Computed values

[r2SCAN] β-gallium(III) oxide (C2/m), N_O–V_Ga pair (remark: N_O–v_Ga can rearrange into a lower defect; v_Ga(+1) can rearrange into a lower defect; the host may rearrange around v_Ga(+1); v_Ga can rearrange into a lower defect): pair binding energy for N_O³⁺ + V_Ga⁺ -> (N_O–V_Ga)⁴⁺ (energy released on pairing) = 6.73 eV, pair binding energy for N_O²⁺ + V_Ga⁺ -> (N_O–V_Ga)³⁺ (energy released on pairing) = 5.82 eV
[PBE0] tetragonal germania, Ga_Ge–N_O pair: pair binding energy for Ga_Ge⁻ + N_O⁰ -> (Ga_Ge–N_O)⁻ (energy released on pairing) = -0.17 eV, pair binding energy for Ga_Ge⁻ + N_O⁻ -> (Ga_Ge–N_O)²⁻ (energy released on pairing) = -0.84 eV
[r2SCAN] IGZO (P2/m), Si_Ga–Sn_In pair, compositionally ordered alloy: pair binding energy for Si_Ga⁺ + Sn_In⁺ -> (Si_Ga–Sn_In)²⁺ (energy released on pairing) = -0.38 eV
[r2SCAN] monoclinic hafnia (P21/c), C_O–Li_i pair: pair binding energy for C_O⁰ + Li_i⁺ -> (C_O–Li_i)⁺ (energy released on pairing) = 0.36 eV, pair binding energy for C_O⁻ + Li_i⁺ -> (C_O–Li_i)⁰ (energy released on pairing) = 0.66 eV, pair binding energy for C_O²⁻ + Li_i⁺ -> (C_O–Li_i)⁻ (energy released on pairing) = 0.78 eV
[HSE06] beta-silicon nitride (P63/m), Ge_Si–O_N pair: pair binding energy for Ge_Si⁰ + O_N⁺ -> (Ge_Si–O_N)⁺ (energy released on pairing) = 0.06 eV
[HSE06] monoclinic zirconium dioxide, Ge_Zr–La_Zr pair: pair binding energy for Ge_Zr⁰ + La_Zr⁰ -> (Ge_Zr–La_Zr)⁰ (energy released on pairing) = 0.98 eV, pair binding energy for Ge_Zr⁰ + La_Zr⁻ -> (Ge_Zr–La_Zr)⁻ (energy released on pairing) = 0.59 eV, pair binding energy for Ge_Zr²⁻ + La_Zr⁻ -> (Ge_Zr–La_Zr)³⁻ (energy released on pairing) = -0.14 eV
[PBE0] HZO (Pc), La_Zr–Y_Zr pair, compositionally ordered alloy (remark: the host may rearrange around La_Zr–Y_Zr(+1); the host may rearrange around La_Zr(+1)): pair binding energy for La_Zr⁺ + Y_Zr⁰ -> (La_Zr–Y_Zr)⁺ (energy released on pairing) = 0.82 eV
[HSE06] alpha-quartz silicon dioxide (P3221), C_O–Hf_Si pair (remark: C_O–Hf_Si(+4) can rearrange into a lower defect; C_O–Hf_Si(+4) has rearranged away from the named sites; C_O–Hf_Si(+4) may not be converged; the host may rearrange around C_O–Hf_Si(+4)): pair binding energy for C_O²⁺ + Hf_Si⁰ + 2 h⁺ -> (C_O–Hf_Si)⁴⁺ (energy released on pairing) = 2.45 eV